DFT results

With r2SCAN, we obtain for the 119Sn Mössbauer effect in monoclinic Sn<sub>3</sub>P<sub>4</sub> (space group C2/m, No. 12) an average isomer shift relative to CaSnO<sub>3</sub> or SnO<sub>2</sub> of 2.23 mm/s.